Compound	System	Functional	Result
layered hexagonal AlN (layers constrained to be planar) with 8.33% of all cations replaced by Y, exclusively in alternate basal planes	fully relaxed Al₄₄Y₄N₄₈ supercell	r²SCAN+rVV10	mean Bader charge of Al 2.52 e; mean Bader charge of Y 1.96 e; mean Bader charge of N -2.47 e
polar orthorhombic (Pca21) HfO₂ with Al on 6.25% of the cation sites and compensating vacancies on 1.56% of the O sites	(001) layer biaxially strained by -1%, one Hf₃₀Al₂O₆₃ quasirandom cell, no configurational averaging	r²SCAN+rVV10	mean Bader charge of Al 2.60 e; mean Bader charge of Hf 2.72 e; mean Bader charge of O -1.38 e
wurtzite-structure Al₀.₆₇Sc₀.₃₃N with 12.5% anion-site occupancy by oxygen and 4.17% charge-compensating metal-site vacancies	σ = 0, single SQS configuration, Al₃₀Sc₁₆N₄₂O₆	r²SCAN+rVV10	mean Bader charge of Al 2.50 e; mean Bader charge of Sc 1.91 e; mean Bader charge of N -2.30 e; mean Bader charge of O -1.52 e
lanthanum-doped wurtzite Al₀.₆₇Sc₀.₃₃N (16.7% of cation sites)	(0001) layer biaxially strained by +3%, one Al₂₄Sc₁₆La₈N₄₈ quasirandom cell, no configurational averaging	r²SCAN+rVV10	mean Bader charge of Al 2.47 e; mean Bader charge of Sc 1.89 e; mean Bader charge of La 1.82 e; mean Bader charge of N -2.17 e
Sr-Si co-doped wurtzite AlN with 12.5% Sr and 12.5% Si on the cation sites	σ = 0, single SQS configuration, Al₃₆Sr₆Si₆N₄₈	r²SCAN+rVV10	mean Bader charge of Al 2.49 e; mean Bader charge of Si 3.12 e; mean Bader charge of Sr 1.40 e; mean Bader charge of N -2.43 e
wurtzite AlN with La on 8.33% of the cation sites	(0001) film at 0% biaxial strain, one quasi-random Al44La4N48 cell	r²SCAN+rVV10	mean Bader charge of Al 2.49 e; mean Bader charge of La 1.81 e; mean Bader charge of N -2.43 e
wurtzite Al0.67Sc0.33N with Be on 12.5% of the cation sites and compensating vacancies on 4.17% of the N sites	stress-free, one quasi-random Al26Sc16Be6N46 cell	r²SCAN+rVV10	mean Bader charge of Al 2.49 e; mean Bader charge of Sc 1.88 e; mean Bader charge of Be 1.72 e; mean Bader charge of N -2.29 e
planar-constrained hexagonal h-AlN with 8.33% of the cations replaced by B	epitaxially strained to the (0001) plane of the wurtzite phase at +2% biaxial strain, single Al₄₄B₄N₄₈ SQS	r²SCAN+rVV10	mean Bader charge of Al 2.52 e; mean Bader charge of B 2.29 e; mean Bader charge of N -2.50 e
Lu-substituted AlN in the zinc blende structure, with a Lu cation site fraction of 8.33%	σ = 0, single SQS configuration, Al₄₄Lu₄N₄₈	r²SCAN+rVV10	mean Bader charge of Al 2.49 e; mean Bader charge of Lu 1.91 e; mean Bader charge of N -2.44 e
boron-doped wurtzite Al₀.₆₇Sc₀.₃₃N (8.33% of cation sites)	(0001) layer biaxially strained by -1%, one Al₂₈Sc₁₆B₄N₄₈ quasirandom cell, no configurational averaging	r²SCAN+rVV10	mean Bader charge of Al 2.49 e; mean Bader charge of Sc 1.89 e; mean Bader charge of B 2.25 e; mean Bader charge of N -2.27 e
zinc blende AlN with Mg on 12.5% of the cation sites and Ti on 12.5% of the cation sites	stress-free, one quasi-random Al36Mg6Ti6N48 cell	r²SCAN+rVV10	mean Bader charge of Al 2.49 e; mean Bader charge of Ti 2.02 e; mean Bader charge of Mg 1.69 e; mean Bader charge of N -2.33 e
wurtzite AlN with As on 8.33% of the anion sites	stress-free, Al48N44As4 cell	r²SCAN+rVV10	mean Bader charge of Al 2.48 e; mean Bader charge of N -2.50 e; mean Bader charge of As -2.31 e